| Compound | Case | Theory | Remark | Result |
|---|---|---|---|---|
| gas-phase reaction ZrCl3(OSiH3) → ZrCl3 + OSiH3 | - | r2SCAN-D4//PBE0-D3(BJ) | not checked against measurements | bond dissociation enthalpy at 298 K 534.9 kJ/mol |
| amorphous mixed oxide of indium, gallium and zinc in the atomic proportions 3:1:2 | In atom (bonded to 6 O; 2.62 Å from the defect) at interstitial H (charge -1; as H on metal; nearest metals Zn at 1.7 Å, Ga at 1.8 Å, In at 2.6 Å, Ga at 3.2 Å and Zn at 3.2 Å) | HSE06 on r2SCAN geometries | such values missed their lab check, which had only other elements; a learned potential made the glass; usually not the lowest form at this charge | quadrupole coupling C_Q of ¹¹⁵In -204 MHz |